Computed values

Crystal  Symmetry  Method  Result
SrNb4O6  P4/mmm  r2SCAN  unscreened Drude plasma frequency ħω_p 3.38 eV; lowest principal unscreened plasma frequency 3.11 eV; ħω of the lowest plasmon 13.35 eV; fraction of incident sunlight absorbed by an opaque specimen 59 %; visible light transmittance of a 10 nm film 36 %; hyperbolic bandwidth 0.00 eV
BiPt4P  C2/m  r2SCAN  unscreened Drude plasma frequency ħω_p 3.18 eV; lowest principal unscreened plasma frequency 2.75 eV; ħω of the lowest plasmon 17.25 eV; fraction of incident sunlight absorbed by an opaque specimen 42 %; visible light transmittance of a 10 nm film 20 %; hyperbolic bandwidth 0.00 eV
GaAu6Ba2  P-3m1  r2SCAN  unscreened Drude plasma frequency ħω_p 4.39 eV; lowest principal unscreened plasma frequency 3.95 eV; ħω of the lowest plasmon 10.25 eV; negative of the ratio of the real to the imaginary part of the permittivity at 633 nm 0.18; fraction of incident sunlight absorbed by an opaque specimen 39 %; visible light transmittance of a 10 nm film 27 %
Y4RhGa12  Im-3m  r2SCAN  unscreened Drude plasma frequency ħω_p 4.06 eV; ħω of the lowest plasmon 14.46 eV; negative of the ratio of the real to the imaginary part of the permittivity at 633 nm 0.20; fraction of incident sunlight absorbed by an opaque specimen 36 %; visible light transmittance of a 10 nm film 19 %; avg. Im ε_inter for λ from 800 to 2500 nm 54
Al3Pt4Ca2  Cmce  r2SCAN  unscreened Drude plasma frequency ħω_p 3.73 eV; lowest principal unscreened plasma frequency 3.58 eV; ħω of the lowest plasmon 13.59 eV; negative of the ratio of the real to the imaginary part of the permittivity at 633 nm 0.56; fraction of incident sunlight absorbed by an opaque specimen 36 %; visible light transmittance of a 10 nm film 33 %
Bi2Sn2InPt7  I4/mmm  r2SCAN  unscreened Drude plasma frequency ħω_p 4.95 eV; lowest principal unscreened plasma frequency 3.31 eV; negative of the ratio of the real to the imaginary part of the permittivity at 633 nm 0.22; fraction of incident sunlight absorbed by an opaque specimen 34 %; visible light transmittance of a 10 nm film 19 %; hyperbolic bandwidth 0.00 eV
Sc2AlGe2  Immm  r2SCAN  unscreened Drude plasma frequency ħω_p 4.71 eV; lowest principal unscreened plasma frequency 3.24 eV; ħω of the lowest plasmon 15.74 eV; fraction of incident sunlight absorbed by an opaque specimen 46 %; visible light transmittance of a 10 nm film 26 %; hyperbolic bandwidth 0.00 eV
In2YSr  P4/mmm  r2SCAN  unscreened Drude plasma frequency ħω_p 4.34 eV; lowest principal unscreened plasma frequency 3.98 eV; ħω of the lowest plasmon 11.52 eV; negative of the ratio of the real to the imaginary part of the permittivity at 633 nm 0.17; fraction of incident sunlight absorbed by an opaque specimen 40 %; visible light transmittance of a 10 nm film 22 %
In5Pd2Ca  Immm  r2SCAN  unscreened Drude plasma frequency ħω_p 4.98 eV; lowest principal unscreened plasma frequency 4.57 eV; ħω of the lowest plasmon 11.83 eV; negative of the ratio of the real to the imaginary part of the permittivity at 633 nm 0.65; fraction of incident sunlight absorbed by an opaque specimen 32 %; visible light transmittance of a 10 nm film 23 %
Ni8Ge2Sb  C2/m  r2SCAN  unscreened Drude plasma frequency ħω_p 4.15 eV; lowest principal unscreened plasma frequency 3.68 eV; ħω of the lowest plasmon 17.76 eV; negative of the ratio of the real to the imaginary part of the permittivity at 633 nm 0.23; fraction of incident sunlight absorbed by an opaque specimen 40 %; visible light transmittance of a 10 nm film 31 %
Al2Pd3Zr3  P6_3/mcm  r2SCAN  unscreened Drude plasma frequency ħω_p 2.84 eV; lowest principal unscreened plasma frequency 2.25 eV; ħω of the lowest plasmon 15.45 eV; fraction of incident sunlight absorbed by an opaque specimen 42 %; visible light transmittance of a 10 nm film 19 %; hyperbolic bandwidth 0.00 eV
InNb3Ta2  P4/mmm  r2SCAN  unscreened Drude plasma frequency ħω_p 4.44 eV; lowest principal unscreened plasma frequency 3.38 eV; ħω of the lowest plasmon 19.91 eV; negative of the ratio of the real to the imaginary part of the permittivity at 633 nm 0.11; fraction of incident sunlight absorbed by an opaque specimen 38 %; visible light transmittance of a 10 nm film 20 %
Sc4Ru2Cu  R-3m  r2SCAN  unscreened Drude plasma frequency ħω_p 3.23 eV; lowest principal unscreened plasma frequency 2.97 eV; ħω of the lowest plasmon 11.33 eV; negative of the ratio of the real to the imaginary part of the permittivity at 633 nm 0.15; fraction of incident sunlight absorbed by an opaque specimen 42 %; visible light transmittance of a 10 nm film 24 %
PbNi2Ho2  Cmmm  r2SCAN  unscreened Drude plasma frequency ħω_p 4.70 eV; lowest principal unscreened plasma frequency 2.68 eV; ħω of the lowest plasmon 13.85 eV; negative of the ratio of the real to the imaginary part of the permittivity at 633 nm 0.10; fraction of incident sunlight absorbed by an opaque specimen 41 %; visible light transmittance of a 10 nm film 29 %
CuPd14Sc  P4/mmm  r2SCAN  unscreened Drude plasma frequency ħω_p 4.84 eV; lowest principal unscreened plasma frequency 4.30 eV; ħω of the lowest plasmon 8.05 eV; negative of the ratio of the real to the imaginary part of the permittivity at 633 nm 0.71; fraction of incident sunlight absorbed by an opaque specimen 30 %; visible light transmittance of a 10 nm film 24 %
IrNi2Te4  C2/m  r2SCAN  unscreened Drude plasma frequency ħω_p 3.62 eV; lowest principal unscreened plasma frequency 3.00 eV; ħω of the lowest plasmon 19.15 eV; negative of the ratio of the real to the imaginary part of the permittivity at 633 nm 0.24; fraction of incident sunlight absorbed by an opaque specimen 40 %; visible light transmittance of a 10 nm film 29 %